Simulation summary

formula & case & method & remark & result \\
\hline
Be substituted at the Ni position in non-crystalline Ni$_{50}$Zr$_{50}$ & site average & PBEsol on r2SCAN geometries & not checked against measurements; a learned potential made the glass; only 2 sites gave a value & substitution energy relative to bulk Be and bulk Ni 0.93 eV \\
SiO$_{2}$(101) (α-cristobalite, single SiOH: 4.9 nm⁻²) & N atom (in C8H20HfN2; bonded to 2 C and Hf; one of 2 alike) of the adsorbed product of the step O-Hf(NEt2)3* + H → O-Hf(NEt2)2* + HNEt2 (earlier: Hf(NEt2)4 binds at O-H and loses NEt2 as HNEt2), surface coverage 0.61 nm⁻² & r2SCAN on r2SCAN+rVV10 geometries & the product may have lower forms & ground-state q$_{Bader}$(N) -1.29 e; atoms-in-molecules (AIM) charge on N with the core vacancy present and its charge counted -1.20 e; ΔN$_{Bader}$ of the adsorbate (core-hole state minus ground state, overestimates charge transfer) 0.14; CLS_max − CLS_min for N 1s over like atoms (initial state) 0.09 eV \\
bare amorphous InGaZnO4 & C atom (in C2H6N; bonded to 3 H and N; C-N 1.48 Å; one of 2 alike) of the adsorbed product of the step Hf(NMe2)3* → Hf(NMe2)2* + NMe2* (earlier: Hf(NMe2)4 dissociates at its bond to NMe2), coverage 0.86 per nm² & r2SCAN on r2SCAN+rVV10 geometries & one small patch, and a learned potential made the glass; the product may have lower forms & ground-state q$_{Bader}$(C) 0.31 e; atoms-in-molecules (AIM) charge on C with the core vacancy present and its charge counted -0.78 e; ΔN$_{Bader}$ of the adsorbate (core-hole state minus ground state, overestimates charge transfer) 0.17; CLS_max − CLS_min for C 1s over like atoms (initial state) 0.14 eV \\
[TeF$_{3}$(OH)](aq) + HF ⇌ [TeF$_{4}$(H$_{2}$O)](aq) & - & ωB97M-V/SMD//B3LYP-D4 with no outer waters & not checked against measurements, and ωB97M-V/SMD's mean absolute error on binding constants is 9.3 log units & base-10 logarithm of the equilibrium constant at 25 °C 0.8; standard reaction Gibbs energy at 25 °C -4.4 kJ mol⁻¹ \\
bare Al(111) surface & ordered monolayer of the phosphonic acid C12H24F3O3P (R-PO(OH)2 → RPO3H* + ½ H2, R = 12,12,12-trifluorododecyl), coverage 3.63 molecules nm⁻², 1 per surface cell & BEEF-vdW on rev-vdW-DF2 geometries & not checked against measurements; a thicker slab binds a little more weakly & reaction energy per molecule relative to the uncoated surface and gas-phase molecules (negative = favorable) -3.05 eV \\
wurtzite GaN with Zn on 25% of the cation sites and W on 8.33% of the cation sites & stress-free, one quasi-random Ga32Zn12W4N48 cell & HSE06 on r2SCAN+rVV10 geometries & this method missed its lab check & calculated band gap E$_{g}$ (counting any defect levels) 1.12 eV \\
SiHF$_{2}$* → SiHF* + F* on Co/Si-terminated CoSi$_{2}$(110) & - & rev-vdW-DF2 & - & r(F···Si) of the scissile bond in the transition structure 2.62 Å; magnitude of the imaginary frequency at the transition state in the rigid-slab approximation 43 cm⁻¹; transition-state net Bader charge of the adsorbate -0.51 e; zero-point energy contribution to the forward activation barrier -0.03 eV \\
diamond (C) & H-N pair (H$_\text{i}$–N$_\text{C}$), net spin moment: 1 μB for charge +1, 0 μB for charge 0 & r2SCAN & such energies were too low in their lab check & classical (Franck-Condon) emission energy for radiative electron capture at charge +1 3.32 eV; E$_{abs}$ for electron photoemission to the conduction band from q = 0 (vertical) 4.36 eV; optical ionization energy (vertical) for hole detrapping from charge +1 1.04 eV \\